Computed values

Sr2MgZnN (P4/mmm) was studied in r²SCAN, where its formation energy equals -0.4 eV/atom.

Within r²SCAN+SOC, GeSi2 (P3m1) is found to have a formation energy of 0.0 eV/atom.

Ta2NbAu (P4/mmm, #123) was studied in PBEsol, where its formation energy equals -0.1 eV/atom.

Within PBEsol, La2SrSnO6 (R-3, #148) is found to have a formation energy of -2.9 eV/atom.

ZrPt8 (I4/mmm, #139) was studied in r²SCAN+SOC, where its formation energy equals -0.5 eV/atom.

Within r²SCAN, Cd3Mg2STe4 (R3m, #160) is found to have a formation energy of -0.8 eV/atom.

HfTa2CN2 (Immm) was studied in GAM, where its formation energy equals -0.4 eV/atom.

LaEu3Fe4C4 (I4mm, #107) was studied in HSE06 (remark: doubtful: the cell isn't fully relaxed), where its formation energy equals 0.3 eV/atom.